At the r²SCAN+DMFT at 600 K with a fixed double counting level, CoNiSi4 (space group P4/mmm) shows a DMFT magnetic-ion character of the band-edge states (lesser of the two edge values, 0 if there is no gap or a broad band defines it) of 0.00 %. According to r²SCAN+DMFT at 600 K with a fixed double counting, N4Si2V (space group P6_3/mmc) (double counting: fixed, bands: r2scan, kelvin: 600) has a DMFT magnetic-ion character of the band-edge states (lesser of the two edge values, 0 if there is no gap or a broad band defines it) of 0.00 %. According to PBEsol+DMFT at 600 K with a fixed double counting, MnNbSi (space group Pnma) (double counting: fixed, bands: pbesol, kelvin: 600) has a DMFT magnetic-ion character of the band-edge states (lesser of the two edge values, 0 if there is no gap or a broad band defines it) of 0.00 %. According to PBEsol+DMFT at 600 K with a fixed double counting, CoPd11Si4 (space group Pm) (double counting: fixed, bands: pbesol, kelvin: 600) has a DMFT magnetic-ion character of the band-edge states (lesser of the two edge values, 0 if there is no gap or a broad band defines it) of 0.00 %. According to r²SCAN+DMFT at 600 K with a fixed double counting, CoMgMn3Ni3 (space group R-3m) (double counting: fixed, kelvin: 600) has a DMFT magnetic-ion character of the band-edge states (lesser of the two edge values, 0 if there is no gap or a broad band defines it) of 0.00 %. According to PBEsol+DMFT at 600 K with a fixed double counting, MnTa4 (space group R-3m) (double counting: fixed, bands: pbesol, kelvin: 600) has a DMFT magnetic-ion character of the band-edge states (lesser of the two edge values, 0 if there is no gap or a broad band defines it) of 0.00 %. At the r²SCAN+DMFT at 600 K with a fixed double counting level, Fe4PdRh (space group P3m1) (double counting: fixed, bands: r2scan, kelvin: 600) shows a DMFT magnetic-ion character of the band-edge states (lesser of the two edge values, 0 if there is no gap or a broad band defines it) of 0.00 % and a mean persistent Fe moment (DMFT) of 2.49 Bohr magnetons. At the r²SCAN+DMFT at 600 K with a fixed double counting level, BaMoO3 (space group P6_3/mmc) (double counting: fixed, bands: r2scan, kelvin: 600) shows a DMFT magnetic-ion character of the band-edge states (lesser of the two edge values, 0 if there is no gap or a broad band defines it) of 0.00 %. According to PBEsol+DMFT at 600 K with a fixed double counting, MnRe (space group Pmc2_1) has a DMFT magnetic-ion character of the band-edge states (lesser of the two edge values, 0 if there is no gap or a broad band defines it) of 0.00 %. At the r²SCAN+DMFT at 600 K with a fixed double counting level, δ-Al3FeSi2 (space group Pbcn) shows a DMFT magnetic-ion character of the band-edge states (lesser of the two edge values, 0 if there is no gap or a broad band defines it) of 0.00 %. At the PBEsol+DMFT at 600 K level, BaCoN (space group Cmcm) (double counting: following, bands: pbesol, kelvin: 600) shows a DMFT magnetic-ion character of the band-edge states (lesser of the two edge values, 0 if there is no gap or a broad band defines it) of 0.00 %. According to PBEsol+DMFT at 600 K with J = 0.4 eV and a fixed double counting, C2CoV2 (space group I4/mmm) (j: 0.4, double counting: fixed, bands: pbesol, kelvin: 600) has a DMFT magnetic-ion character of the band-edge states (lesser of the two edge values, 0 if there is no gap or a broad band defines it) of 0.00 %.